Task: estimate the r²SCAN result for B on C's site next to a vacancy of Si in 4H-SiC (P63mc) (4H polytype, charge -3, on the Si site with 4 C at 1.88 to 1.89 Å and the C site with 4 Si at 1.88 to 1.90 Å) (remark: such values missed their lab check).
Answer: initial-state C 1s binding-energy shift from the perfect crystal (mean over 2 atoms 2.5 Å from the defect's centre, the lower in value of 2 sorts there) -2.52 eV and initial-state C 1s binding-energy shift from the perfect crystal (one atom 2.5 Å from the defect's centre, the higher in value of 2 sorts there) -2.42 eV

Q: What does RPBE on r2SCAN geometries give for the recoil ejection of O from the surface of uncovered MgO(100) substrate (kick along the outward normal to the O atom, which has 5 O-Mg bonds to the surface and is outermost, 1.41 nm² cell at 0 K) (remark: not checked against measurements)?
A: The frozen-atom removal energy (to take neutral O far away with every atom frozen) is 8.68 eV.